DFT results

compound  symmetry  case  method  remark  result
BaTeS$_3$  Pnma, No. 62  -  r2SCAN+rVV10  -  atomic volume 28.2 A^3/atom
Ba$_2$V$_2$O$_7$ (barium pyrovanadate)  P$\bar{1}$, No. 2  As substituting for O  r2SCAN, against HSE06's band edges  -  defect emission peak energy 2.86 eV; classical capture barrier height in the configuration coordinate diagram 2.59 eV
stannite Ag$_2$CdGeSe$_4$  I$\bar{4}$2m, No. 121  -  r2SCAN+rVV10  -  density ρ 5.72 g/cc; ΔE vs. competing phases 21 meV/atom; energy of cohesion 3.15 eV atom⁻¹
BaPtSb  P$\bar{6}$m2, No. 187  -  r2SCAN+rVV10  -  ΔH$_f$ -1.07 eV atom⁻¹
Hg$_2$ZnSe$_3$  Cc, No. 9  Ga interstitial  r2SCAN+rVV10  with the framework broken  E$_{bind}$ (single Ga interstitial) -1.23 eV
Sr$_3$Cu$_2$Ge$_3$  Cmcm, No. 63  -  DFT-r2SCAN  -  atomic volume 24.6 A^3/atom
Bi$_2$TeS$_5$  Pbam, No. 55  -  DFT-HSE06  -  computed band gap 0.28 eV
Sc3Al5O12  Ia-3d  -  DFT (LDA)  -  bulk modulus B$_0$ 202 GPa
Sr$_{16}$YCo$_7$Nb$_8$O$_{48}$  Fm$\bar{3}$m, No. 225  (111) facet, no spin  r2SCAN+U  -  surface energy 1.70 J/m²
CdI2-type zirconium ditelluride  -  -  r2SCAN+D4  -  atomic volume 31.5 A^3/atom
InSeS  P2$_1$/c, No. 14  -  rev-vdW-DF2  -  net magnetic moment μ 0.00 μB per atom
Cu7Au3  C2/m  (310) surface  DFT-r2SCAN  -  surface energy 1.40 J/m²
SrSb$_2$P  C2/m, No. 12  -  r2SCAN+rVV10  -  bulk modulus B$_0$ 38 GPa
CeRuSn  C2/m, No. 12  -  r2SCAN+rVV10  -  atomic volume 22.5 A^3/atom
In2TeSe4  I4/m  (110) surface  r2SCAN+rVV10  about 0.6 eV more on a face of like energy  EA (semi-local DFT) 4.06 eV; depth of the valence band maximum below the vacuum level in semilocal DFT 5.68 eV
Pt$_2$HfSi  Cmcm, No. 63  -  DFT-PBEsol  -  modulus of elasticity in shear 89 GPa; modulus of elasticity 236 GPa
Sr$_7$MgRu$_8$F$_{48}$  P1, No. 1  -  r2SCAN, from the elastic constants  -  longitudinal sound velocity v$_l$ (polycrystalline average) 3.54 km s⁻¹; v$_t$ (polycrystal) 2.01 km s⁻¹; Debye temperature (T$_D$) derived from the elastic tensor 276 K
Sb(BF$_4$)F$_4$  Cmcm, No. 63  -  r2SCAN+rVV10  -  net magnetic moment μ 0.00 μB per atom
BaGa$_2$SiS$_6$  P1, No. 1  -  DFT-r2SCAN  -  formation energy of the most stable exchange antisite pair 0.29 eV
3R-MoSe2  R3m  Hf on Mo's site  r2SCAN+rVV10, against HSE06's band edges  -  deepest defect energy level (above the VBM or below the CBM, whichever is closer) 0.68 eV
Sr2TmTaO6  P21/c  (11-3) surface  DFT-r2SCAN  -  surface energy 1.34 J/m²
In$_{11}$Sn$_4$  P4$_2$/mnm, No. 136  -  DFT-r2SCAN  -  ΔH$_f$ 0.09 eV atom⁻¹
NiAs$_2$O$_6$  P$\bar{3}$1m, No. 162  -  DFT-r2SCAN  -  atomic volume 9.7 A^3/atom
Ti$_3$ZnO  Pm$\bar{3}$m, No. 221  -  DFT-r2SCAN  -  maximum magnetic moment on an individual atom 0.38 Bohr magnetons; volume magnetization μ$_{0M}$ 0.00 T; modulus of the electron spin polarization P(E$_F$) 0.00 %; min(E$_{non}$-FM) − E$_{FM}$ -9 meV per magnetic atom
columbite calcium metaniobate  -  -  DFT-r2SCAN  -  electron self-trapping energy 0.59 eV; electron polaron level depth (E$_{CBM}$ − ε$_{pol}$) 1.47 eV; electron self-trapping energy at a metal or metalloid site 0.59 eV
Be$_2$Sn$_2$As$_3$P  C2, No. 5  -  DFT-HSE06  -  computed band gap 1.35 eV
HgBeTe2  I-42d  -  derived from a search for surface states (r2SCAN)  may differ on a face or cut of like energy  surface band gap as a percentage of the bulk gap at the semi-local level 100 %
AgBiCl$_4$  P2/c, No. 13  -  DFT-r2SCAN  -  modulus of elasticity in shear 8 GPa; modulus of elasticity 21 GPa
BiScS$_3$  P2$_1$/m, No. 11  -  r2SCAN+rVV10  -  bulk modulus B$_0$ 38 GPa
TlTeF$_5$  Pnma, No. 62  (100) facet  r2SCAN+rVV10  -  surface energy 0.19 J/m²
niobium gallium carbide MAX phase  P6$_3$/mmc, No. 194  -  r2SCAN+rVV10  -  modulus of elasticity in shear 115 GPa; modulus of elasticity 287 GPa
Pr12Ni6Bi  Im-3  -  r2SCAN+rVV10  -  density ρ 7.24 g/cc; ΔE vs. competing phases 3 meV/atom; Fermi-level density of states 1.06 per eV per atom